Relaxed structures from a DFT study of these cases:
- a layer of atomic F on the Si-terminated ZrSi2(021) surface; axes c < a < b, 9.8 F atoms/nm²
- subsurface interstitial F under the Si-terminated ZrSi2(021) surface; axes c < a < b
- inward diffusion of F at the Si-terminated ZrSi2(021) surface; axes c < a < b
- outward diffusion of F at the Si-terminated ZrSi2(021) surface; axes c < a < b
- the transition state for diffusion of F into the Si-terminated ZrSi2(021) surface; axes c < a < b

They can include metastable forms, forms that only their symmetry keeps from distorting, and reference structures, such as a clean host or a free molecule. Many lattices were held, and may come from another functional. Learned potentials proposed many of the starting structures, and made any amorphous part.

A slab (6 F, 32 Si and 16 Zr atoms), relaxed in rev-vdW-DF2 with the first 16 atoms held:
54
Lattice="8.4584 0 0 -1.6152 7.2137 0 0 0 25.7" pbc="T T F"
Si 7.926 1.775 5.5
Si 7.119 5.381 5.5
Si 4.59 1.028 5.852
Si 3.782 4.634 5.852
Zr 1.922 0.43 6.544
Zr 1.115 4.037 6.544
Zr 6.049 3.248 6.8
Zr 5.241 6.855 6.8
Si 3.381 2.651 7.493
Si 2.574 6.258 7.493
Si 0.045 1.904 7.844
Si -0.763 5.511 7.844
Si 6.331 1.417 8.789
Si 5.524 5.024 8.789
Si 2.995 0.67 9.141
Si 2.187 4.277 9.141
Zr 0.318 0.072 9.857
Zr -0.49 3.679 9.857
Zr 4.462 2.893 10.132
Zr 3.654 6.5 10.132
Si 1.799 2.299 10.776
Si 0.991 5.906 10.776
Si 6.89 1.544 11.153
Si 6.082 5.151 11.153
Si 4.723 1.059 12.087
Si 3.915 4.666 12.086
Si 1.397 0.315 12.451
Si 0.589 3.922 12.451
Zr 6.367 3.321 13.164
Zr 5.559 6.928 13.164
Zr 2.871 2.539 13.391
Zr 2.064 6.146 13.391
Si 0.223 1.946 14.061
Si -0.584 5.553 14.061
Si 5.233 1.175 14.448
Si 4.425 4.782 14.448
Si 3.076 0.69 15.415
Si 2.269 4.297 15.415
Si 7.399 3.553 15.758
Si 6.592 7.16 15.758
Zr 4.609 2.929 16.39
Zr 3.801 6.536 16.39
Zr 1.218 2.166 16.715
Zr 0.411 5.773 16.715
Si 6.901 1.547 17.127
Si 6.094 5.153 17.126
Si 3.924 0.882 18.106
Si 3.116 4.489 18.106
F 2.132 0.477 18.227
F 1.325 4.084 18.227
F 8.04 1.801 18.409
F 7.232 5.408 18.409
F 4.111 0.928 19.718
F 3.304 4.533 19.718

A slab (6 F, 32 Si and 16 Zr atoms), relaxed in rev-vdW-DF2 with the first 16 atoms held:
54
Lattice="8.4584 0 0 -1.6152 7.2137 0 0 0 25.7" pbc="T T F"
Si 7.926 1.775 5.5
Si 7.119 5.381 5.5
Si 4.59 1.028 5.852
Si 3.782 4.634 5.852
Zr 1.922 0.43 6.544
Zr 1.115 4.037 6.544
Zr 6.049 3.248 6.8
Zr 5.241 6.855 6.8
Si 3.381 2.651 7.493
Si 2.574 6.258 7.493
Si 0.045 1.904 7.844
Si -0.763 5.511 7.844
Si 6.331 1.417 8.789
Si 5.524 5.024 8.789
Si 2.995 0.67 9.141
Si 2.187 4.277 9.141
Zr 0.322 0.073 9.853
Zr -0.486 3.678 9.852
Zr 4.463 2.892 10.135
Zr 3.655 6.501 10.137
Si 1.801 2.299 10.783
Si 0.993 5.905 10.778
Si 6.09 5.155 11.15
Si 6.893 1.542 11.152
Si 4.734 1.06 12.106
Si 3.935 4.67 12.094
Si 0.591 3.917 12.447
Si 1.403 0.311 12.452
Zr 6.361 3.317 13.151
Zr 5.562 6.93 13.169
Zr 2.879 2.551 13.407
Zr 2.076 6.133 13.396
Si -0.574 5.546 14.04
Si 0.231 1.949 14.051
Si 5.27 1.165 14.483
Si 4.429 4.797 14.46
Si 3.088 0.676 15.374
Si 2.35 4.323 15.528
Si 7.432 3.537 15.717
Si 6.557 7.149 15.782
Zr 4.635 2.912 16.375
Zr 3.776 6.514 16.496
Zr 1.233 2.168 16.685
Zr 0.387 5.773 16.669
Si 6.918 1.554 17.114
Si 6.134 5.101 17.105
Si 3.714 0.894 18.034
F 1.965 0.499 18.19
Si 2.145 4.323 18.289
F 8.023 1.875 18.4
F -1.172 5.37 18.378
F 3.604 5.184 18.566
F 3.955 0.924 19.642
F 1.8 4.062 19.859

A slab (6 F, 32 Si and 16 Zr atoms), relaxed in rev-vdW-DF2 with the first 16 atoms held:
54
Lattice="8.4584 0 0 -1.6152 7.2137 0 0 0 25.7" pbc="T T F"
Si 7.926 1.775 5.5
Si 7.119 5.381 5.5
Si 4.59 1.028 5.852
Si 3.782 4.634 5.852
Zr 1.922 0.43 6.544
Zr 1.115 4.037 6.544
Zr 6.049 3.248 6.8
Zr 5.241 6.855 6.8
Si 3.381 2.651 7.493
Si 2.574 6.258 7.493
Si 0.045 1.904 7.844
Si -0.763 5.511 7.844
Si 6.331 1.417 8.789
Si 5.524 5.024 8.789
Si 2.995 0.67 9.141
Si 2.187 4.277 9.141
Zr 0.323 0.073 9.851
Zr -0.484 3.68 9.853
Zr 4.461 2.896 10.136
Zr 3.656 6.502 10.13
Si 1.797 2.299 10.794
Si 0.992 5.906 10.791
Si 6.887 1.546 11.142
Si 6.077 5.151 11.139
Si 4.721 1.056 12.087
Si 3.904 4.666 12.094
Si 1.403 0.312 12.465
Si 0.597 3.926 12.461
Zr 6.385 3.333 13.142
Zr 5.569 6.925 13.134
Zr 2.877 2.537 13.425
Zr 2.065 6.156 13.421
Si 0.221 1.943 14.089
Si -0.584 5.548 14.092
Si 5.301 1.19 14.422
Si 4.461 4.803 14.438
Si 3.264 0.734 15.538
Si 2.31 4.3 15.456
Si 6.599 7.168 15.714
Si 7.455 3.53 15.805
Zr 4.733 2.985 16.348
Zr 3.884 6.548 16.392
Zr 1.275 2.083 16.757
Zr 0.42 5.898 16.762
Si 6.144 5.166 17.115
Si 7.078 1.508 17.308
F 1.85 0.453 18.08
Si 3.083 4.484 18.107
F 1.436 3.789 18.341
F -1.194 5.388 18.407
Si 5.166 2.228 18.825
F 4.556 0.886 19.496
F 3.361 4.583 19.713
F 5.846 2.992 20.069

A slab (6 F, 32 Si and 16 Zr atoms), relaxed in rev-vdW-DF2 with the first 16 atoms held:
54
Lattice="8.4584 0 0 -1.6152 7.2137 0 0 0 25.7" pbc="T T F"
Si 7.926 1.775 5.5
Si 7.119 5.381 5.5
Si 4.59 1.028 5.852
Si 3.782 4.634 5.852
Zr 1.922 0.43 6.544
Zr 1.115 4.037 6.544
Zr 6.049 3.248 6.8
Zr 5.241 6.855 6.8
Si 3.381 2.651 7.493
Si 2.574 6.258 7.493
Si 0.045 1.904 7.844
Si -0.763 5.511 7.844
Si 6.331 1.417 8.789
Si 5.524 5.024 8.789
Si 2.995 0.67 9.141
Si 2.187 4.277 9.141
Zr 0.322 0.071 9.855
Zr -0.485 3.684 9.856
Zr 4.459 2.89 10.147
Zr 3.654 6.496 10.144
Si 1.804 2.298 10.794
Si 1.006 5.909 10.814
Si 6.861 1.558 11.136
Si 6.051 5.133 11.131
Si 4.735 1.038 12.127
Si 3.931 4.681 12.16
Si 1.413 0.314 12.455
Si 0.596 3.932 12.464
Zr 6.38 3.343 13.112
Zr 5.576 6.931 13.068
Zr 2.81 2.516 13.436
Zr 2.079 6.154 13.468
Si 0.173 1.949 14.022
Si -0.587 5.537 14.047
F 4.721 2.849 14.474
Si 4.46 5.397 15.022
Si 5.738 0.576 15.179
Si 3.21 0.653 15.592
Si 2.314 4.369 15.614
Si 6.625 7.153 15.641
Si 7.331 3.553 15.793
Zr 1.134 2.121 16.628
Zr 4.524 2.94 16.697
Zr 0.301 5.793 16.744
Si 6.93 1.461 17.235
Si 6.021 5.223 17.176
Zr 3.451 6.429 17.368
F 1.673 0.72 18.347
F -1.156 5.455 18.425
Si 3.427 1.043 18.495
F 1.04 3.49 18.454
Si 2.674 4.138 18.53
F 3.392 1.217 20.113
F 2.828 3.998 20.144

A slab (6 F, 32 Si and 16 Zr atoms), relaxed in rev-vdW-DF2 with the first 16 atoms held:
54
Lattice="8.4584 0 0 -1.6152 7.2137 0 0 0 25.7" pbc="T T F"
Si 7.926 1.775 5.5
Si 7.119 5.381 5.5
Si 4.59 1.028 5.852
Si 3.782 4.634 5.852
Zr 1.922 0.43 6.544
Zr 1.115 4.037 6.544
Zr 6.049 3.248 6.8
Zr 5.241 6.855 6.8
Si 3.381 2.651 7.493
Si 2.574 6.258 7.493
Si 0.045 1.904 7.844
Si -0.763 5.511 7.844
Si 6.331 1.417 8.789
Si 5.524 5.024 8.789
Si 2.995 0.67 9.141
Si 2.187 4.277 9.141
Zr 0.322 0.077 9.842
Zr -0.489 3.684 9.851
Zr 3.653 6.492 10.137
Zr 4.457 2.896 10.155
Si 1.797 2.299 10.79
Si 0.992 5.903 10.782
Si 6.885 1.554 11.141
Si 6.078 5.165 11.129
Si 4.727 1.015 12.094
Si 3.946 4.672 12.174
Si 1.404 0.316 12.443
Si 0.594 3.921 12.457
Zr 6.435 3.398 13.093
Zr 5.609 6.953 13.108
Zr 2.807 2.504 13.41
Zr 2.031 6.123 13.415
Si 0.189 1.946 14.082
Si -0.611 5.559 14.092
Si 5.326 0.764 14.548
F 4.884 2.505 14.536
Si 4.46 4.987 14.586
Si 3.076 0.629 15.521
Si 2.349 4.321 15.506
Si 7.388 3.554 15.786
Si 6.573 7.192 15.807
Zr 1.186 2.174 16.714
Zr 0.375 5.744 16.739
Zr 3.744 6.554 16.678
Zr 4.559 2.955 16.763
Si 6.126 5.181 17.169
Si 7.02 1.621 17.347
F 1.948 0.56 18.328
Si 3.716 0.898 18.323
F 1.156 3.978 18.297
Si 2.9 4.475 18.328
F -1.188 5.468 18.453
F 3.859 0.824 19.94
F 2.954 4.569 19.949

A slab (6 F, 32 Si and 16 Zr atoms), relaxed in rev-vdW-DF2 with the first 16 atoms held:
54
Lattice="8.4584 0 0 -1.6152 7.2137 0 0 0 25.7" pbc="T T F"
Si 7.926 1.775 5.5
Si 7.119 5.381 5.5
Si 4.59 1.028 5.852
Si 3.782 4.634 5.852
Zr 1.922 0.43 6.544
Zr 1.115 4.037 6.544
Zr 6.049 3.248 6.8
Zr 5.241 6.855 6.8
Si 3.381 2.651 7.493
Si 2.574 6.258 7.493
Si 0.045 1.904 7.844
Si -0.763 5.511 7.844
Si 6.331 1.417 8.789
Si 5.524 5.024 8.789
Si 2.995 0.67 9.141
Si 2.187 4.277 9.141
Zr -0.486 3.68 9.849
Zr 0.321 0.072 9.853
Zr 4.465 2.895 10.135
Zr 3.655 6.502 10.137
Si 1.8 2.307 10.786
Si 0.99 5.902 10.789
Si 6.889 1.546 11.146
Si 6.087 5.154 11.145
Si 4.733 1.06 12.105
Si 3.933 4.672 12.112
Si 1.407 0.312 12.449
Si 0.595 3.922 12.443
Zr 6.379 3.333 13.148
Zr 5.571 6.933 13.148
Zr 2.88 2.545 13.408
Zr 2.067 6.143 13.391
Si 0.214 1.948 14.08
Si -0.593 5.579 14.092
Si 5.321 1.185 14.47
Si 4.495 4.827 14.487
Si 3.191 0.701 15.43
Si 2.37 4.319 15.434
Si 7.501 3.556 15.704
Si 6.61 7.142 15.806
Zr 4.763 2.97 16.418
Zr 3.848 6.588 16.491
Zr 1.294 2.155 16.669
Zr 0.491 5.786 16.698
Si 7.118 1.707 17.292
Si 6.16 5.157 17.345
Si 3.912 0.942 18.124
Si 3.136 4.343 18.111
F 2.117 0.568 18.227
F 1.409 3.847 18.261
F -0.903 5.245 18.391
F 5.286 6.18 18.443
F 4.066 1.05 19.736
F 3.32 4.489 19.716

A slab (6 F, 32 Si and 16 Zr atoms), relaxed in rev-vdW-DF2 with the first 16 atoms held:
54
Lattice="8.4584 0 0 -1.6152 7.2137 0 0 0 25.7" pbc="T T F"
Si 7.926 1.775 5.5
Si 7.119 5.381 5.5
Si 4.59 1.028 5.852
Si 3.782 4.634 5.852
Zr 1.922 0.43 6.544
Zr 1.115 4.037 6.544
Zr 6.049 3.248 6.8
Zr 5.241 6.855 6.8
Si 3.381 2.651 7.493
Si 2.574 6.258 7.493
Si 0.045 1.904 7.844
Si -0.763 5.511 7.844
Si 6.331 1.417 8.789
Si 5.524 5.024 8.789
Si 2.995 0.67 9.141
Si 2.187 4.277 9.141
Zr 0.327 0.074 9.834
Zr -0.483 3.681 9.839
Zr 4.454 2.896 10.152
Zr 3.651 6.494 10.154
Si 1.8 2.303 10.791
Si 0.998 5.909 10.8
Si 6.891 1.54 11.137
Si 6.092 5.163 11.123
Si 4.728 1.047 12.113
Si 3.95 4.677 12.156
Si 1.41 0.317 12.435
Si 0.581 3.923 12.436
Zr 6.364 3.341 13.101
Zr 5.578 6.929 13.136
Zr 2.886 2.517 13.414
Zr 2.036 6.128 13.475
Si 0.207 1.95 14.016
Si -0.641 5.581 14.032
Si 5.323 1.215 14.442
Si 4.415 4.758 14.476
F 1.68 4.351 15.256
Si 3.211 0.752 15.538
Si 7.352 3.55 15.738
Si 8.34 0.033 15.774
Zr 4.775 2.919 16.443
Zr 4.05 6.646 16.392
Zr 1.29 2.488 16.562
Zr 0.561 5.689 16.647
Si 6.24 5.22 17.1
Si 7.173 1.616 17.278
Si 2.899 4.523 17.747
F -1.019 5.35 18.346
Si 4.296 0.485 18.469
F 1.088 6.93 18.481
F 1.646 2.033 18.778
Si 3.22 2.697 19.074
F 4.727 0.134 20.002
F 3.277 2.678 20.688

A slab (6 F, 32 Si and 16 Zr atoms), relaxed in rev-vdW-DF2 with the first 16 atoms held:
54
Lattice="8.4584 0 0 -1.6152 7.2137 0 0 0 25.7" pbc="T T F"
Si 7.926 1.775 5.5
Si 7.119 5.381 5.5
Si 4.59 1.028 5.852
Si 3.782 4.634 5.852
Zr 1.922 0.43 6.544
Zr 1.115 4.037 6.544
Zr 6.049 3.248 6.8
Zr 5.241 6.855 6.8
Si 3.381 2.651 7.493
Si 2.574 6.258 7.493
Si 0.045 1.904 7.844
Si -0.763 5.511 7.844
Si 6.331 1.417 8.789
Si 5.524 5.024 8.789
Si 2.995 0.67 9.141
Si 2.187 4.277 9.141
Zr 0.317 0.061 9.81
Zr -0.493 3.678 9.848
Zr 4.468 2.878 10.157
Zr 3.654 6.499 10.17
Si 1.814 2.361 10.735
Si 1.009 5.842 10.735
Si 6.9 1.539 11.151
Si 6.103 5.147 11.166
Si 3.977 4.651 12.146
Si 4.839 1.075 12.174
Si 0.867 0.75 12.268
Si 0.56 4.042 12.49
F 2.429 0.423 12.954
Zr 6.393 3.318 13.21
Zr 5.561 6.892 13.236
Zr 2.873 2.625 13.463
Zr 2.183 6.032 13.496
Si 0.175 2.01 14.203
Si -0.615 5.475 14.193
Si 5.303 1.179 14.534
Si 4.514 4.755 14.557
Si 2.379 4.294 15.537
Si 3.25 0.71 15.578
Si 7.435 3.558 15.863
Si 6.616 7.207 15.856
Zr 4.737 2.923 16.521
Zr 3.902 6.546 16.518
Zr 1.289 2.148 16.771
Zr 0.478 5.787 16.776
Si 6.177 5.188 17.228
Si 7.111 1.583 17.459
Si 4.007 0.89 18.239
Si 3.152 4.453 18.201
F 2.194 0.512 18.313
F 1.373 4.033 18.319
F -1.106 5.45 18.48
F 3.339 4.505 19.812
F 4.134 0.93 19.857

A slab (6 F, 32 Si and 16 Zr atoms), relaxed in rev-vdW-DF2 with the first 16 atoms held:
54
Lattice="8.4584 0 0 -1.6152 7.2137 0 0 0 25.7" pbc="T T F"
Si 7.926 1.775 5.5
Si 7.119 5.381 5.5
Si 4.59 1.028 5.852
Si 3.782 4.634 5.852
Zr 1.922 0.43 6.544
Zr 1.115 4.037 6.544
Zr 6.049 3.248 6.8
Zr 5.241 6.855 6.8
Si 3.381 2.651 7.493
Si 2.574 6.258 7.493
Si 0.045 1.904 7.844
Si -0.763 5.511 7.844
Si 6.331 1.417 8.789
Si 5.524 5.024 8.789
Si 2.995 0.67 9.141
Si 2.187 4.277 9.141
Zr 0.316 0.065 9.868
Zr -0.486 3.686 9.866
Zr 4.458 2.891 10.122
Zr 3.65 6.506 10.134
Si 1.824 2.254 10.808
Si 0.997 5.888 10.811
Si 6.881 1.555 11.144
Si 6.043 5.136 11.126
Si 4.737 1.096 12.112
Si 3.946 4.657 12.122
Si 1.455 0.363 12.428
Si 0.659 3.855 12.404
Zr 5.496 7.022 13.15
Zr 6.414 3.232 13.206
Zr 2.886 2.532 13.436
Zr 2.107 6.162 13.389
F 6.897 5.452 13.775
Si 0.284 1.783 14.152
Si 0.009 4.974 14.426
Si 5.253 1.18 14.491
Si 4.401 4.774 14.484
Si 3.118 0.669 15.478
Si 2.357 4.31 15.54
Si 8.163 0.077 15.96
Si 7.42 3.408 15.985
Zr 4.688 2.928 16.449
Zr 3.858 6.553 16.453
Zr 1.314 2.153 16.828
Zr 0.489 5.768 16.896
Si 6.193 5.187 17.146
Si 7.091 1.54 17.591
Si 4.046 0.917 18.198
Si 3.213 4.486 18.188
F 2.208 0.529 18.331
F 1.424 4.056 18.363
F -1.194 5.454 18.504
F 4.2 0.957 19.815
F 3.442 4.528 19.796

A slab (6 F, 32 Si and 16 Zr atoms), relaxed in rev-vdW-DF2 with the first 16 atoms held:
54
Lattice="8.4584 0 0 -1.6152 7.2137 0 0 0 25.7" pbc="T T F"
Si 7.926 1.775 5.5
Si 7.119 5.381 5.5
Si 4.59 1.028 5.852
Si 3.782 4.634 5.852
Zr 1.922 0.43 6.544
Zr 1.115 4.037 6.544
Zr 6.049 3.248 6.8
Zr 5.241 6.855 6.8
Si 3.381 2.651 7.493
Si 2.574 6.258 7.493
Si 0.045 1.904 7.844
Si -0.763 5.511 7.844
Si 6.331 1.417 8.789
Si 5.524 5.024 8.789
Si 2.995 0.67 9.141
Si 2.187 4.277 9.141
Zr 0.316 0.068 9.847
Zr -0.49 3.67 9.812
Zr 4.462 2.892 10.165
Zr 3.662 6.485 10.157
Si 1.815 2.24 10.74
Si 1.004 5.964 10.735
Si 6.093 5.145 11.149
Si 6.911 1.54 11.168
Si 4.778 1.046 12.14
Si 4.035 4.678 12.177
Si 0.058 4.351 12.276
Si 1.367 0.422 12.485
F 1.62 4.042 12.974
Zr 6.364 3.285 13.243
Zr 5.586 6.925 13.202
Zr 2.98 2.417 13.495
Zr 2.076 6.234 13.454
Si 0.197 1.875 14.179
Si -0.636 5.623 14.211
Si 5.333 1.14 14.547
Si 4.485 4.789 14.539
Si 3.193 0.677 15.524
Si 2.446 4.319 15.598
Si 8.219 0.012 15.857
Si 7.448 3.528 15.856
Zr 4.735 2.908 16.501
Zr 3.911 6.558 16.536
Zr 1.29 2.167 16.756
Zr 0.475 5.757 16.778
Si 6.181 5.162 17.201
Si 7.116 1.586 17.471
Si 3.976 0.886 18.223
Si 3.183 4.443 18.214
F 2.174 0.512 18.302
F 1.394 4.023 18.323
F -1.117 5.42 18.471
F 4.116 0.945 19.839
F 3.352 4.479 19.829

A slab (6 F, 32 Si and 16 Zr atoms), relaxed in rev-vdW-DF2 with the first 16 atoms held:
54
Lattice="8.4584 0 0 -1.6152 7.2137 0 0 0 25.7" pbc="T T F"
Si 7.926 1.775 5.5
Si 7.119 5.381 5.5
Si 4.59 1.028 5.852
Si 3.782 4.634 5.852
Zr 1.922 0.43 6.544
Zr 1.115 4.037 6.544
Zr 6.049 3.248 6.8
Zr 5.241 6.855 6.8
Si 3.381 2.651 7.493
Si 2.574 6.258 7.493
Si 0.045 1.904 7.844
Si -0.763 5.511 7.844
Si 6.331 1.417 8.789
Si 5.524 5.024 8.789
Si 2.995 0.67 9.141
Si 2.187 4.277 9.141
Zr -0.486 3.68 9.849
Zr 0.322 0.072 9.854
Zr 4.461 2.896 10.129
Zr 3.653 6.501 10.128
Si 1.794 2.3 10.797
Si 0.989 5.904 10.798
Si 6.88 1.546 11.145
Si 6.076 5.155 11.142
Si 4.695 1.055 12.07
Si 3.908 4.665 12.087
Si 1.403 0.314 12.471
Si 0.594 3.926 12.469
Zr 6.383 3.331 13.135
Zr 5.573 6.938 13.147
Zr 2.873 2.544 13.43
Zr 2.072 6.143 13.428
Si 0.228 1.957 14.111
Si -0.58 5.556 14.116
Si 5.249 1.204 14.387
Si 4.457 4.791 14.424
Si 3.197 0.722 15.529
Si 2.402 4.303 15.527
Si 6.618 7.188 15.742
Si 7.428 3.53 15.763
Zr 3.937 6.627 16.331
Zr 4.757 2.939 16.388
Zr 0.456 5.765 16.816
Zr 1.236 2.157 16.875
Si 6.114 5.19 17.13
Si 7.068 1.583 17.322
F 1.835 0.303 18.049
F 1.06 4.048 18.081
Si 3.842 4.865 18.253
F 7.181 5.367 18.44
Si 4.103 2.167 18.773
F 2.624 2.234 19.466
F 3.858 4.814 19.888
F 5.008 1.767 20.043

A slab (6 F, 32 Si and 16 Zr atoms), relaxed in rev-vdW-DF2 with the first 16 atoms held:
54
Lattice="8.4584 0 0 -1.6152 7.2137 0 0 0 25.7" pbc="T T F"
Si 7.926 1.775 5.5
Si 7.119 5.381 5.5
Si 4.59 1.028 5.852
Si 3.782 4.634 5.852
Zr 1.922 0.43 6.544
Zr 1.115 4.037 6.544
Zr 6.049 3.248 6.8
Zr 5.241 6.855 6.8
Si 3.381 2.651 7.493
Si 2.574 6.258 7.493
Si 0.045 1.904 7.844
Si -0.763 5.511 7.844
Si 6.331 1.417 8.789
Si 5.524 5.024 8.789
Si 2.995 0.67 9.141
Si 2.187 4.277 9.141
Zr 0.326 0.071 9.849
Zr -0.49 3.677 9.865
Zr 4.463 2.893 10.121
Zr 3.652 6.502 10.12
Si 1.804 2.298 10.774
Si 0.994 5.903 10.777
Si 6.899 1.538 11.157
Si 6.086 5.16 11.152
Si 4.721 1.055 12.074
Si 3.908 4.665 12.067
Si 1.379 0.32 12.492
Si 0.565 3.915 12.516
Zr 6.361 3.327 13.108
Zr 5.556 6.914 13.18
Zr 2.874 2.536 13.388
Zr 2.069 6.143 13.386
Si 0.259 1.908 14.096
Si -0.55 5.612 14.076
Si 5.226 1.17 14.429
Si 4.342 4.778 14.426
Si 3.129 0.696 15.397
F 6.577 3.492 15.356
Si 2.258 4.277 15.467
Si 6.604 7.144 15.825
Zr 3.872 6.565 16.371
Zr 4.569 2.914 16.49
Zr 1.303 2.065 16.745
Zr 0.509 5.828 16.727
Si 7.446 3.464 16.904
Si 6.078 5.324 17.502
Si 7.112 1.265 17.629
Si 3.956 0.833 18.123
F 2.118 0.386 18.234
Si 3.134 4.599 18.163
F 1.389 4.554 18.478
F 6.484 5.627 19.063
F 4.089 0.777 19.741
F 3.54 4.657 19.735

A slab (6 F, 32 Si and 16 Zr atoms), relaxed in rev-vdW-DF2 with the first 16 atoms held:
54
Lattice="8.4584 0 0 -1.6152 7.2137 0 0 0 25.7" pbc="T T F"
Si 7.926 1.775 5.5
Si 7.119 5.381 5.5
Si 4.59 1.028 5.852
Si 3.782 4.634 5.852
Zr 1.922 0.43 6.544
Zr 1.115 4.037 6.544
Zr 6.049 3.248 6.8
Zr 5.241 6.855 6.8
Si 3.381 2.651 7.493
Si 2.574 6.258 7.493
Si 0.045 1.904 7.844
Si -0.763 5.511 7.844
Si 6.331 1.417 8.789
Si 5.524 5.024 8.789
Si 2.995 0.67 9.141
Si 2.187 4.277 9.141
Zr 0.322 0.07 9.849
Zr -0.488 3.681 9.852
Zr 4.464 2.892 10.135
Zr 3.656 6.501 10.136
Si 1.796 2.296 10.786
Si 0.99 5.906 10.789
Si 6.894 1.545 11.148
Si 6.084 5.149 11.146
Si 4.736 1.063 12.107
Si 3.929 4.666 12.109
Si 1.398 0.32 12.448
Si 0.592 3.927 12.446
Zr 5.57 6.922 13.145
Zr 6.378 3.323 13.156
Zr 2.869 2.537 13.39
Zr 2.072 6.146 13.403
Si 0.214 1.939 14.091
Si -0.588 5.528 14.09
Si 5.321 1.195 14.473
Si 4.486 4.772 14.485
Si 3.18 0.725 15.427
Si 2.345 4.322 15.425
Si 6.666 7.204 15.703
Si 7.406 3.571 15.814
Zr 3.925 6.556 16.437
Zr 4.68 2.906 16.46
Zr 1.281 2.186 16.692
Zr 0.47 5.818 16.69
Si 7.172 1.484 17.311
Si 6.129 5.177 17.346
Si 3.95 0.879 18.127
Si 3.04 4.554 18.085
F 2.167 0.534 18.228
F 1.269 4.14 18.216
F 5.77 3.873 18.436
F -1.05 5.695 18.389
F 4.139 0.872 19.74
F 3.243 4.493 19.694

A slab (6 F, 32 Si and 16 Zr atoms), relaxed in rev-vdW-DF2 with the first 16 atoms held:
54
Lattice="8.4584 0 0 -1.6152 7.2137 0 0 0 25.7" pbc="T T F"
Si 7.926 1.775 5.5
Si 7.119 5.381 5.5
Si 4.59 1.028 5.852
Si 3.782 4.634 5.852
Zr 1.922 0.43 6.544
Zr 1.115 4.037 6.544
Zr 6.049 3.248 6.8
Zr 5.241 6.855 6.8
Si 3.381 2.651 7.493
Si 2.574 6.258 7.493
Si 0.045 1.904 7.844
Si -0.763 5.511 7.844
Si 6.331 1.417 8.789
Si 5.524 5.024 8.789
Si 2.995 0.67 9.141
Si 2.187 4.277 9.141
Zr 0.321 0.07 9.852
Zr -0.489 3.679 9.852
Zr 4.461 2.893 10.136
Zr 3.657 6.502 10.137
Si 1.795 2.298 10.787
Si 0.991 5.907 10.786
Si 6.889 1.545 11.149
Si 6.079 5.151 11.145
Si 4.732 1.063 12.111
Si 3.922 4.663 12.106
Si 1.402 0.308 12.44
Si 0.596 3.92 12.439
Zr 5.568 6.928 13.146
Zr 6.371 3.327 13.154
Zr 2.863 2.533 13.401
Zr 2.073 6.146 13.405
Si 0.206 1.967 14.076
Si -0.589 5.552 14.077
Si 5.306 1.211 14.485
Si 4.477 4.78 14.48
Si 3.17 0.717 15.426
Si 2.36 4.297 15.45
Si 6.703 7.169 15.674
Si 7.446 3.515 15.765
Zr 3.886 6.58 16.436
Zr 4.714 2.948 16.502
Zr 1.249 2.164 16.7
Zr 0.481 5.782 16.681
Si 6.187 5.254 17.051
Si 7.084 1.544 17.431
Si 3.912 0.808 18.113
Si 3.082 4.494 18.113
F 2.122 0.429 18.215
F 1.312 4.067 18.242
F 6.115 2.665 18.436
F -1.164 5.439 18.359
F 4.041 0.932 19.725
F 3.276 4.563 19.724

A slab (6 F, 32 Si and 16 Zr atoms), relaxed in rev-vdW-DF2 with the first 16 atoms held:
54
Lattice="8.4584 0 0 -1.6152 7.2137 0 0 0 25.7" pbc="T T F"
Si 7.926 1.775 5.5
Si 7.119 5.381 5.5
Si 4.59 1.028 5.852
Si 3.782 4.634 5.852
Zr 1.922 0.43 6.544
Zr 1.115 4.037 6.544
Zr 6.049 3.248 6.8
Zr 5.241 6.855 6.8
Si 3.381 2.651 7.493
Si 2.574 6.258 7.493
Si 0.045 1.904 7.844
Si -0.763 5.511 7.844
Si 6.331 1.417 8.789
Si 5.524 5.024 8.789
Si 2.995 0.67 9.141
Si 2.187 4.277 9.141
Zr 0.318 0.071 9.867
Zr -0.481 3.68 9.85
Zr 4.462 2.893 10.118
Zr 3.654 6.502 10.12
Si 1.802 2.301 10.773
Si 0.996 5.907 10.777
Si 6.895 1.558 11.156
Si 6.091 5.142 11.156
Si 4.721 1.064 12.071
Si 3.908 4.659 12.066
Si 1.373 0.304 12.517
Si 0.574 3.917 12.499
Zr 5.552 6.925 13.101
Zr 6.367 3.327 13.193
Zr 2.871 2.538 13.385
Zr 2.075 6.153 13.383
Si 0.245 1.998 14.099
Si -0.522 5.516 14.086
Si 5.181 1.182 14.432
Si 4.388 4.744 14.416
F 5.833 6.905 15.332
Si 3.066 0.703 15.437
Si 2.304 4.3 15.419
Si 7.41 3.536 15.849
Zr 4.66 2.934 16.405
Zr 3.796 6.529 16.437
Zr 0.52 5.788 16.719
Zr 1.271 2.247 16.771
Si 8.195 0.043 16.899
Si 6.156 4.998 17.488
Si 6.95 1.879 17.665
Si 3.104 4.496 18.09
Si 4.004 0.859 18.156
F 1.283 4.115 18.26
F 2.275 0.444 18.38
F 6.598 4.912 19.068
F 3.29 4.512 19.704
F 4.29 0.986 19.751

A slab (6 F, 32 Si and 16 Zr atoms), relaxed in rev-vdW-DF2 with the first 16 atoms held:
54
Lattice="8.4584 0 0 -1.6152 7.2137 0 0 0 25.7" pbc="T T F"
Si 7.926 1.775 5.5
Si 7.119 5.381 5.5
Si 4.59 1.028 5.852
Si 3.782 4.634 5.852
Zr 1.922 0.43 6.544
Zr 1.115 4.037 6.544
Zr 6.049 3.248 6.8
Zr 5.241 6.855 6.8
Si 3.381 2.651 7.493
Si 2.574 6.258 7.493
Si 0.045 1.904 7.844
Si -0.763 5.511 7.844
Si 6.331 1.417 8.789
Si 5.524 5.024 8.789
Si 2.995 0.67 9.141
Si 2.187 4.277 9.141
Zr 0.318 0.074 9.859
Zr -0.489 3.675 9.86
Zr 4.455 2.892 10.154
Zr 3.654 6.5 10.15
Si 1.006 5.905 10.747
Si 1.81 2.303 10.751
Si 6.864 1.54 11.151
Si 6.044 5.137 11.155
Si 4.7 1.058 12.131
Si 3.898 4.656 12.138
Si 1.398 0.389 12.426
Si 0.625 3.853 12.426
Zr 6.348 3.275 13.183
Zr 5.515 6.953 13.177
Zr 2.076 6.147 13.407
Zr 2.858 2.533 13.474
Si -0.78 5.511 13.473
Si 0.218 1.939 14.129
Si 5.285 1.187 14.527
Si 4.478 4.785 14.515
F 0.245 5.74 14.891
Si 3.212 0.75 15.57
Si 2.419 4.291 15.59
Si 8.113 0.092 15.905
Si 7.394 3.388 15.912
Zr 4.691 2.934 16.492
Zr 3.849 6.55 16.48
Zr 1.27 2.163 16.781
Si 6.232 5.186 17.034
Zr 0.526 5.802 17.005
Si 7.074 1.582 17.549
Si 4.064 0.929 18.235
Si 3.228 4.485 18.22
F 2.208 0.462 18.36
F 1.388 4.134 18.382
F -1.187 5.434 18.448
F 3.405 4.546 19.833
F 4.192 0.947 19.852
